Calculated properties

Task: estimate the r2SCAN meta-GGA result for PtIrRhCo₃ (space group R3).
Answer: maximum local magnetic moment 2.17 μ_B, net magnetization 1.16 T, magnitude of the spin polarisation P at the Fermi energy 53 % and energy of the lowest non-ferromagnetic order relative to the ferromagnetic state 133.5 meV per magnetic atom

Q: What does r2SCAN+rVV10 give for Zn₃Mn₂Sb₄ (space group P3m1)?
A: The maximum local magnetic moment is 4.21 μ_B, the net magnetization is 0.48 T, the magnitude of the spin polarisation P at the Fermi energy is 27 % and the energy of the lowest non-ferromagnetic order relative to the ferromagnetic state is 9 meV per magnetic atom.

Q: What does r2SCAN meta-GGA give for Ca5LaCo6N6 (space group P21/m)?
A: The maximum local magnetic moment is 1.39 μ_B, the net magnetization is 0.00 T, the magnitude of the spin polarisation P at the Fermi energy is 0.00 % and the energy of the lowest non-ferromagnetic order relative to the ferromagnetic state is -166 meV per magnetic atom.

Q: What does r2SCAN meta-GGA give for La2Sc3Ni5 (space group P63/mmc)?
A: The maximum local magnetic moment is 0.12 μ_B, the net magnetization is 0.01 T, the magnitude of the spin polarisation P at the Fermi energy is 8 % and the energy of the lowest non-ferromagnetic order relative to the ferromagnetic state is 6 meV per magnetic atom.

Q: What does HSE06 hybrid DFT give for GaFe₂Rb₃O₆ (space group P2₁)?
A: The maximum local magnetic moment is 3.75 μ_B, the net magnetization is 0.00 T and the energy of the lowest non-ferromagnetic order relative to the ferromagnetic state is -287 meV per magnetic atom.

Task: estimate the r2SCAN meta-GGA result for HfY₂Si (space group P4₂/n) (remark: the magnetic order is undecided).
Answer: maximum local magnetic moment 0.27 μ_B, net magnetization 0.15 T, magnitude of the spin polarisation P at the Fermi energy 9 % and energy of the lowest non-ferromagnetic order relative to the ferromagnetic state -1 meV per magnetic atom

Q: What does r2SCAN meta-GGA give for Tc2O3 (space group R-3c) (remark: the magnetic order is undecided)?
A: The maximum local magnetic moment is 0.16 μ_B, the net magnetization is 0.00 T, the magnitude of the spin polarisation P at the Fermi energy is 0.00 % and the energy of the lowest non-ferromagnetic order relative to the ferromagnetic state is -0.9 meV per magnetic atom.

Task: estimate the r2SCAN+U result for Mn₂Li₆O₅F₃ (space group C2/m).
Answer: maximum local magnetic moment 3.10 μ_B, net magnetization 0.00 T and energy of the lowest non-ferromagnetic order relative to the ferromagnetic state -20 meV per magnetic atom

Task: estimate the r2SCAN+rVV10 result for RuSF₂ (space group P2₁/c) (remark: the magnetic order is undecided).
Answer: maximum local magnetic moment 1.10 μ_B, net magnetization 0.00 T, magnitude of the spin polarisation P at the Fermi energy 0.00 % and energy of the lowest non-ferromagnetic order relative to the ferromagnetic state -4.7 meV per magnetic atom

Task: estimate the r2SCAN meta-GGA result for Ru₄FeSi (space group P6̄m2).
Answer: maximum local magnetic moment 2.95 μ_B, net magnetization 0.00 T, magnitude of the spin polarisation P at the Fermi energy 0.00 % and energy of the lowest non-ferromagnetic order relative to the ferromagnetic state -158 meV per magnetic atom

Q: What does r2SCAN+U give for Re₃Ti₅Sr₆Ba₂O₂₄ (space group C2/m)?
A: The maximum local magnetic moment is 1.17 μ_B, the net magnetization is 0.00 T and the energy of the lowest non-ferromagnetic order relative to the ferromagnetic state is -149 meV per magnetic atom.

Q: What does r2SCAN meta-GGA give for InTa2N2 (space group P-3m1) (remark: the magnetic order is undecided)?
A: The maximum local magnetic moment is 0.11 μ_B, the net magnetization is 0.05 T and the magnitude of the spin polarisation P at the Fermi energy is 58 %.

Task: estimate the r2SCAN+U result for CrIn₂O₃ (space group Pm).
Answer: maximum local magnetic moment 2.46 μ_B, net magnetization 0.00 T, magnitude of the spin polarisation P at the Fermi energy 0.00 % and energy of the lowest non-ferromagnetic order relative to the ferromagnetic state -17.5 meV per magnetic atom

Q: What does r2SCAN meta-GGA give for Ba₃Ti₂ReO₁₂B₂ (space group Ima2)?
A: The maximum local magnetic moment is 1.20 μ_B, the net magnetization is 0.00 T and the energy of the lowest non-ferromagnetic order relative to the ferromagnetic state is -71.5 meV per magnetic atom.

Q: What does r2SCAN meta-GGA give for Mn₄DySi₂ (space group P4₂/mnm) (remark: 4f moments left out)?
A: The maximum local magnetic moment is 3.41 μ_B, the net magnetization is 0.00 T and the magnitude of the spin polarisation P at the Fermi energy is 0.00 %.

Task: estimate the DFT (PBEsol) result for ZrTiMn4 (space group P63mc) (remark: the magnetic order is undecided).
Answer: maximum local magnetic moment 0.40 μ_B, net magnetization 0.00 T, magnitude of the spin polarisation P at the Fermi energy 0.00 % and energy of the lowest non-ferromagnetic order relative to the ferromagnetic state -1 meV per magnetic atom